Computed values

α-quartz SiO2(0001) with 9.7 geminal silanols per nm², after adding 2.8 HCl per nm², one impact of a neutral 25 eV Ar atom, incident along the normal, aimed at a point 0.1 Å from the highest Si atom, on a line that passes 1.83 Å from H 1.2 Å above the top and 1.46 Å from H 0.7 Å above the top, slab at 0 K | r2SCAN molecular dynamics (remark: not checked against measurements; one trajectory, not a mean) | exit angle of the reflected Ar (from the normal) 46 degrees | scattering angle of the reflected Ar (from its incident direction) 134 degrees
bare MgO(100), one impact of a neutral 35 eV Ar atom, incident along the normal, aimed at a point 0.1 Å from the highest Mg atom, on a line that passes 0.10 Å from Mg at the top and 0.09 Å from O 2.1 Å below the top, slab at 0 K | r2SCAN molecular dynamics (remark: not checked against measurements; one trajectory, not a mean) | exit angle of the reflected Ar (from the normal) 6 degrees | scattering angle of the reflected Ar (from its incident direction) 174 degrees